DFT results

compound, space group, case, functional, remark, result
C2H2 adsorbate on a Mo/Si-terminated (110) slab of tetragonal MoSi2, -, -, rev-vdW-DF2, this method missed its lab check on binding energies, harmonic free energy of adsorption at 10 Pa and 200 °C -1.82 eV; harmonic free energy of adsorption at 10 Pa and 300 °C -1.55 eV; harmonic free energy of adsorption at 10 Pa and 400 °C -1.29 eV
bare Ru(0001), -, "tetrakis(dimethylamido)hafnium adsorbed on a full inhibitor layer of butanal (bound by butanal → C4H7O* + ½ H2; 3.8 per nm²), 1.57 nm² cell", r2SCAN+rVV10, -, minimum interatomic distance between Hf of the adsorbed molecule and H of the inhibitor layer 3.22 Å; height of the precursor's Hf relative to the undisturbed layer's topmost non-H atom 2.7 Å; q_Bader of the adsorbed molecule 0.02 e
SiHI2* → SiI2* + H* on Co/Si-terminated CoSi2(110), -, -, r2SCAN+rVV10//rev-vdW-DF2, the same calculation in rev-vdW-DF2 missed its lab check, activation energy from the adsorbed reactant 0.28 eV
clean (110) surface of tungsten, -, "reaction MoCl5 → MoCl4* + Cl* at a full inhibitor layer of butyltrihydroxysilane (bound by Si(nBu)(OH)3 → SiC4H11O3* + ½ H2; 5.4 per nm²), lateral cell area 1.48 nm², under 10 Pa of gas", transition-state theory on r2SCAN+rVV10, "not checked against measurements; each molecule is taken to wait as the bound ion; from a constrained structure, not a true saddle; the adsorbed precursor is ionized, so this holds only at about one per cell; the inhibitors move aside, over an unknown barrier; with estimated vibrations", "lg(A/s⁻¹) for the forward reaction of the adsorbed reactant, T = 400 °C 11.4; log10(k/s⁻¹) from the adsorbed state at 400 °C -28.8"
SiH2OH* dissociation into SiH2* and OH* on Mo(110), -, -, harmonic transition-state theory on r2SCAN+rVV10//rev-vdW-DF2, the same calculation in rev-vdW-DF2 missed its lab check on barriers, "log10(k1/s⁻¹), forward step, T = 200 °C 6.3; log10(k1/s⁻¹), forward step, T = 300 °C 7.4; log10(k1/s⁻¹), forward step, T = 400 °C 8.1; 300 °C reverse rate constant per site at unit coverages, log10(k/s⁻¹) 4.0"
unsupported (110) nanosheet of 10 cation layers taken from cubic rock-salt MgO (Fm-3m), -, "2×2 cell of area 50 Å², 2 O added to each side in a peroxo configuration", r2SCAN+rVV10, not checked against measurements; rough, energy of an S = 1 state with respect to the S = 0 state 3.7 eV
gaseous Hf(NMe2)2(NEtMe), -, name: bis(dimethylamido)(ethylmethylamido)hafnium, ωB97M-V without VV10//ωB97X-D3(BJ), -, permanent electric dipole moment 0.79 D
bare TiSi2(001) in the C54 phase, -, "reaction [C6H6N]* + HfCl4 → Cl* + [C6H6N]HfCl3 at a full inhibitor layer of aniline (bound by aniline → C6H6N* + H*; 4.5 per nm²), less one molecule per cell,, lateral cell area 1.57 nm², under 10 Pa of gas", transition-state theory on optB88-vdW//r2SCAN+rVV10, "not checked against measurements; from a constrained structure, not a true saddle; the products lie above the transition state; the slab has a lower form; with estimated vibrations", "common logarithm of the net per-site reaction rate in s⁻¹ at 150 °C, competition from other reactions ignored -1.3; common logarithm of the net per-site reaction rate in s⁻¹ at 250 °C, competition from other reactions ignored -0.1; common logarithm of the net per-site reaction rate in s⁻¹ at 350 °C, competition from other reactions ignored 0.5"
the reaction SiH* → H* + Si* on Si-terminated ZrSi2(021) (axes c < a < b), -, -, harmonic transition-state theory on rev-vdW-DF2, this method missed its lab check on barriers, "log10(k1/s⁻¹), forward step, T = 200 °C 8.5; log10(k1/s⁻¹), forward step, T = 300 °C 9.3; log10(k1/s⁻¹), forward step, T = 400 °C 9.8; 300 °C reverse rate constant per site at unit coverages, log10(k/s⁻¹) 7.2"
dissociative ionization of gaseous RhI(CO)3 to RhI(CO)2⁺ + CO + 2e⁻ by electron impact, -, -, B2GP-PLYP-D3(BJ)//ωB97X-D3(BJ), not checked against measurements, thermodynamic threshold energy at 0 K 10.56 eV
dissociation step *CH2C → *CH2 + *C on the Si-terminated (110) facet of Mo3Si, -, -, optB88-vdW//rev-vdW-DF2, the same calculation in rev-vdW-DF2 missed its lab check, activation energy from the adsorbed reactant 1.80 eV
amorphous Ga-Zn-O with Ga:Zn = 5:1, -, "Ga atom (neighbours O at 1.85, 1.89 and 1.91 Å; nearest metal Ga at 3.04 Å; 1.89 Å from the defect) with the most spin in its sphere at an O vacancy (charge +1; the missing O was bonded to 2 Ga and 1 Zn; nearest metals Ga at 1.9 Å, Ga at 2.0 Å, Zn at 2.5 Å, Ga at 3.0 Å and Ga at 3.2 Å)", LAK on r2SCAN geometries, a learned potential made the glass; this form is never the stable one in HSE06, s contribution to the local spin moment in the PAW sphere 0.101 electrons; p-projected spin density integrated over the atomic PAW sphere 0.084 electrons; d-orbital spin population in the atom's PAW sphere 0.014 electrons
"P42/nmc-phase Hf0.5Zr0.5O2 whose cation sites are 3.12% Pb and whose O sites are 1.56% vacant, the vacancies compensating the dopant", -, "fully relaxed Zr16Hf15PbO63 supercell, one special quasi-random structure", DFT (PBEsol), "not checked against measurements; the tetragonal cell is distorted, and is tetragonal only on average; the cell is held, and may deform if free", average high-frequency dielectric constant ε∞ 5.41
gas-phase reaction Hacac → CH3C(O)CHC(CH2)OH + H, -, Hacac: acetylacetone (enol), ωB97M(2)//PBE0-D3(BJ), not checked against measurements, reaction enthalpy at 298 K 387.3 kJ mol⁻¹
He + In system (two neutral atoms in free space), -, "lowest-energy state found, classical scattering from the repulsive branch, as a function of c.m. collision energy", scalar-relativistic ωB97M-V, not checked against measurements, diffusion cross-section Q⁽¹⁾ at E = 100 eV 1.75 Å²; diffusion cross-section Q⁽¹⁾ at E = 300 eV 0.854 Å²; diffusion cross-section Q⁽¹⁾ at E = 1000 eV 0.352 Å²; diffusion cross-section Q⁽¹⁾ at E = 3000 eV 0.130 Å²
"CHF3 adsorbed on hydroxylated monoclinic HfO2(-111), with 2.3 terminal OH, 2.3 bridging OH and 2.3 H2O per nm²", -, "coverage 0.76 per nm², intact", r2SCAN+rVV10, -, "Bader charge on the adsorbate (net, positive for electron loss) -0.02 e; adsorbate-induced shift of the vacuum level -0.02 eV"
otherwise H-covered 4H-SiC(000-1), -, "reaction Cl* + H* → HCl(g) (recombinative desorption) at two neighbouring top atoms (C-Cl and C-H), 0.98 nm² surface cell", HSE06-D3(BJ)//r2SCAN+rVV10, r2SCAN+rVV10 missed its lab check on barriers; its electronic state is in doubt; the saddle may be that of another motion, Ea 3.51 eV; reverse activation barrier with an intermediate as starting state 0.02 eV
tantalum monoarsenide, I41md, "free-standing 0.8 nm diameter [100] nanowire, 10 atoms per unit cell, composition Ta5As5", PBEsol on rescaled r2SCAN geometries, this method missed its lab check on elements' work functions, Φ 4.17 eV
β-Si3N4, P63/m, "vacancy on N's site, 2c (on the threefold axis) N site, charge +1, no free-carrier scattering, 1e20 defects/cm³, 300 K, relaxation-time approximation", HSE06 (partly with r2SCAN force constants) + T-matrix and Boltzmann transport, the same calculation in r2SCAN missed its lab check on dopants that give free carriers; the defect's scattering is probably a little low; this method makes the pure crystal's conductivity far too high; a lower structure may have been missed; this charge state may not be the stable one, phonon frequency at 50% cumulative lattice thermal conductivity 3.4 THz; phonon mean free path at 50% cumulative thermal conductivity 370 nm
OH-terminated α-cristobalite SiO2(101) bearing 4.9 single Si–OH groups per square nanometer, -, "O atom (in C3H11HfO6Ti; bonded to C, Ti and Hf) of the adsorbed product of the step Hf-O-H* + Ti(OMe)4 → Hf-O-Ti(OMe)3* + MeOH (earlier: HfCl4 binds at O-H and loses Cl as HCl, then H2O replaces the grafted group's Cl with OH, releasing HCl (three times)), at a coverage of 0.61/nm²", HSE06 ΔSCF on r2SCAN+rVV10 geometries, "its lab check passed, but had no case like this; the product may have lower forms", "O 1s core ionization energy (relative to the vacuum level of the surface with no adsorbate, calibrated using one experimental peak) 538.12 eV; oxygen 1s core-electron binding energy shift (ΔCEBE) from the same level in the substrate 0.17 eV"
CH2N* → CH2* + N* on Al/Ni-terminated NiAl(110), -, -, rev-vdW-DF2, this method missed its lab check, activation energy from the adsorbed reactant 1.83 eV
gaseous Ge(OH)2⁺, -, "doublet, cation of: dihydroxogermanium", ωB97X-D3(BJ), -, zero point energy (ZPE) 0.730 eV; lowest harmonic frequency 228 cm^-1; highest harmonic vibrational frequency 3792 cm^-1
polar orthorhombic (space group No. 29) Hf0.5Zr0.5O2 co-substituted with Al (3.12% of cation sites) and Y (3.12% of cation sites) plus compensating O-site vacancies (1.56% of O sites), -, "zero stress, one Hf15Zr15AlYO63 SQS supercell, coherent switching path through the t-phase", DFT (r2SCAN), the same calculation in r2SCAN+rVV10 missed its lab check; real films switch at far lower fields, "Ec,int from the path's maximum slope, forward direction 9.4 MV/cm; intrinsic coercive field from the maximum slope of the switching path, backward 8.0 MV/cm"
Ta(NH)Br3* + H* → Ta(NH)Br2* + HBr* on the N-terminated ε-TaN(10-11) surface, -, -, optB88-vdW//rev-vdW-DF2, this method puts whole depositions too far uphill, ΔEr (each adsorbed species calculated separately) 1.60 eV